Ti5Si4 (space group P41212), (001) surface, ending in half a plane of Ti over Ti and Si by r2SCAN => average surface formation energy 2.30 J/m^2, average isotropic surface stress (positive = tensile) 1.4 N/m
(010)-oriented Ag1 Ba1 F6 Ni1 surface (space group #5), outermost layer half a plane of BaF₂, subsurface Ag and, on the other side, outermost layer half a plane of BaF₂, subsurface NiF₂ by r2SCAN+U => average surface formation energy 0.46 J/m^2, average isotropic surface stress (positive = tensile) 0.1 N/m
(011)-oriented Ag1 In1 S1 Se1 surface (space group #24), outermost layer Ag, subsurface Se and, on the other side, outermost layer S, subsurface In by r2SCAN+rVV10 => average surface formation energy 0.50 J/m^2, average isotropic surface stress (positive = tensile) 0.1 N/m
(111)-oriented Heusler Ni₂ZnGe surface, outermost layer Zn, subsurface Ni and, on the other side, outermost layer Ni, subsurface Ge by r2SCAN => average surface formation energy 1.45 J/m^2, average isotropic surface stress (positive = tensile) 2.8 N/m
Zr3InC (space group Cmcm), (001) surface, ending in ZrIn over Zr and, on the other side, ending in Zr over C by r2SCAN => average surface formation energy 1.81 J/m^2, average isotropic surface stress (positive = tensile) 2.7 N/m
(103)-oriented As1 Y1 Zr1 surface (space group #139), outermost layer Zr, subsurface As and, on the other side, outermost layer As, subsurface Y by r2SCAN => average surface formation energy 1.46 J/m^2, average isotropic surface stress (positive = tensile) 1.5 N/m
(100)-oriented Ga4 Ru1 Sc5 surface (space group #123), outermost layer RuGa₄, subsurface 5 Sc and, on the other side, outermost layer 5 Sc, subsurface RuGa₄ by r2SCAN => average surface formation energy 1.80 J/m^2, average isotropic surface stress (positive = tensile) 1.1 N/m
Nb2GeSiSb2 (space group P-4m2), (101) surface, ending in Sb over Ge and, on the other side, ending in Sb over Si by r2SCAN => average surface formation energy 1.57 J/m^2, average isotropic surface stress (positive = tensile) 1.9 N/m
(011̄5)-oriented Cr3 In1 Mn2 Se8 surface (space group #166), outermost layer Mn, subsurface 2 Se and, on the other side, outermost layer Se, subsurface Se, Mn, InCr₂ and Se by r2SCAN => average surface formation energy 0.57 J/m^2, average isotropic surface stress (positive = tensile) 0.8 N/m
(101)-oriented Be1 Ge1 Sb2 surface (space group #122), outermost layer Sb, subsurface Be and, on the other side, outermost layer Be, subsurface Sb by r2SCAN+rVV10 => average surface formation energy 0.99 J/m^2, average isotropic surface stress (positive = tensile) 1.2 N/m
Ba7Bi3O2 (space group I4/mmm), (103) surface, ending in Bi over Ba and, on the other side, ending in Ba over BaO by r2SCAN+rVV10 => average surface formation energy 0.59 J/m^2, average isotropic surface stress (positive = tensile) 0.4 N/m
(101̄1)-oriented Al1 Cd1 S1 Sb1 surface (space group #160), outermost layer Cd, subsurface Sb and, on the other side, outermost layer S, subsurface Al by r2SCAN+rVV10 => average surface formation energy 0.78 J/m^2, average isotropic surface stress (positive = tensile) -0.1 N/m
(001)-oriented Gd2 In1 Ni2 surface (space group #65), outermost layer 2 Gd, subsurface Ni₂In and, on the other side, outermost layer Ni₂In, subsurface 2 Gd by r2SCAN => average surface formation energy 1.42 J/m^2, average isotropic surface stress (positive = tensile) 1.1 N/m
(001)-oriented Cu1 Ge3 La2 Rh2 surface (space group #38), outermost layer Ge, subsurface 2 Rh, Ge and La and, on the other side, outermost layer La, subsurface Ge and Cu by r2SCAN => average surface formation energy 1.18 J/m^2, average isotropic surface stress (positive = tensile) 0.6 N/m
(111)-oriented Cu6 Mg1 O8 surface (space group #225), outermost layer O, subsurface 3 Cu and, on the other side, outermost layer 3 O, subsurface Cu₃Mg by r2SCAN => average surface formation energy 0.79 J/m^2, average isotropic surface stress (positive = tensile) 2.0 N/m
(100)-oriented Au2 Ca1 Ga4 Y1 surface (space group #38), outermost layer CaAu, subsurface Ga and, on the other side, outermost layer Ga, subsurface Ga and YAu by r2SCAN => average surface formation energy 1.18 J/m^2, average isotropic surface stress (positive = tensile) 0.4 N/m
(111)-oriented Ge1 Si64 surface (space group #215), outermost layer Ge, subsurface 16 Si and, on the other side, outermost layer 16 Si, subsurface Si by r2SCAN => average surface formation energy 1.40 J/m^2, average isotropic surface stress (positive = tensile) 0.7 N/m
(111)-oriented Co7 Fe9 surface (space group #221), outermost layer FeCo₃, subsurface 4 Fe and, on the other side, outermost layer 4 Fe, subsurface 4 Co by r2SCAN => average surface formation energy 2.98 J/m^2, average isotropic surface stress (positive = tensile) 2.2 N/m
(001)-oriented ordered CdSn₀.₅Ge₀.₅As₂ surface (space group #82), outermost layer 2 As, subsurface CdGe and, on the other side, outermost layer CdSn, subsurface 2 As by r2SCAN+rVV10 => average surface formation energy 0.88 J/m^2, average isotropic surface stress (positive = tensile) 1.0 N/m
(101̄2)-oriented Hg1 Sn1 Sr1 surface (space group #186), outermost layer half a plane of Hg, subsurface Sn and 2 Sr and, on the other side, outermost layer half a plane of Hg, subsurface Sn by r2SCAN => average surface formation energy 0.68 J/m^2, average isotropic surface stress (positive = tensile) 0.6 N/m
(101)-oriented Ni2 O5 P1 surface (space group #141), outermost layer O, subsurface 3 Ni and, on the other side, outermost layer O, subsurface 3 O by r2SCAN => average surface formation energy 1.68 J/m^2, average isotropic surface stress (positive = tensile) 1.9 N/m
(101̄1)-oriented B4 Ga3 O12 Sr1 surface (space group #155), outermost layer half a plane of O, subsurface O and Ga and, on the other side, outermost layer half a plane of O, subsurface O, O and B by r2SCAN => average surface formation energy 0.53 J/m^2, average isotropic surface stress (positive = tensile) 1.4 N/m
(110)-oriented Bi5 La8 Sn1 surface (space group #82), outermost layer half a plane of Bi, subsurface La by r2SCAN+rVV10 => average surface formation energy 0.94 J/m^2, average isotropic surface stress (positive = tensile) 0.4 N/m
(011̄2)-oriented Mg5 Ni3 O8 surface (space group #166), outermost layer Mg₂Ni₂O₄, subsurface Mg₃NiO₄ and, on the other side, outermost layer Mg₃NiO₄, subsurface Mg₂Ni₂O₄ by r2SCAN+U => average surface formation energy 1.11 J/m^2, occupied surface-state level above the bulk VBM 0.18 eV, empty surface state depth below EC 0.72 eV, average isotropic surface stress (positive = tensile) 3.5 N/m
(001)-oriented Pd2 Si2 Tm1 surface (space group #139), outermost layer half a plane of Si, subsurface Tm and, on the other side, outermost layer half a plane of Si, subsurface 2 Pd by r2SCAN => average surface formation energy 1.66 J/m^2, average isotropic surface stress (positive = tensile) 1.4 N/m
(110)-oriented As3 La4 surface (space group #220), outermost layer half a plane of As, subsurface LaAs by r2SCAN+rVV10 => average surface formation energy 1.13 J/m^2, average isotropic surface stress (positive = tensile) 0.3 N/m
(0001)-oriented Ta1 Te2 surface (space group #160), outermost layer Te, subsurface Ta by r2SCAN+rVV10 => average surface formation energy 0.19 J/m^2, work of cleavage 23.9 meV Å⁻², average isotropic surface stress (positive = tensile) 0.0 N/m
DyCu4Ag (space group F-43m), (111) surface, ending in 3 Cu over Ag and, on the other side, ending in Dy over Cu by r2SCAN => average surface formation energy 1.53 J/m^2, average isotropic surface stress (positive = tensile) 1.4 N/m
(112̄1)-oriented Ga1 Hf1 Ni1 surface (space group #189), outermost layer NiGa, subsurface Hf and, on the other side, outermost layer 2 Ni, subsurface 2 Hf by r2SCAN => average surface formation energy 1.97 J/m^2, average isotropic surface stress (positive = tensile) 1.9 N/m
(021)-oriented B1 Ga7 N8 surface (space group #8), outermost layer Ga₃BN₄, subsurface Ga₄N₃ and, on the other side, outermost layer N, subsurface Ga₄N₃ by r2SCAN => average surface formation energy 1.57 J/m^2, occupied surface-state level above the bulk VBM 0.16 eV, empty surface state depth below EC 0.42 eV, average isotropic surface stress (positive = tensile) -1.1 N/m
Ba2Cu2CoO2S2 (space group I4/mmm), (101) surface, ending in half a plane of Ba over O and, on the other side, ending in half a plane of Ba over Cu by r2SCAN => average surface formation energy 0.77 J/m^2, average isotropic surface stress (positive = tensile) 0.1 N/m
(100)-oriented Cu1 In1 Pt2 surface (space group #123), outermost layer PtCu, subsurface PtIn and, on the other side, outermost layer PtIn, subsurface PtCu by r2SCAN => average surface formation energy 1.67 J/m^2, average isotropic surface stress (positive = tensile) 2.1 N/m